DFT results

At the r2SCAN level, cristobalite-type BPO4(1 0 0) surface (I-4) shows an ionization potential of 9.24 eV.
At the r2SCAN level, tetragonal InAgI2(2 1 1) surface (I4/mcm) shows an ionization potential of 5.58 eV.
According to r2SCAN, monoclinic BeB4O8H2(2 0 1) surface (P21) has an ionization potential of 6.79 eV.
At the r2SCAN level, the (010) surface of Cs3SrPtBi (Pmn21) shows an ionization potential of 2.33 eV.
According to r2SCAN, monoclinic Al2Mn2O7(1 0 -1) surface (P2/m) has an ionization potential of 6.66 eV.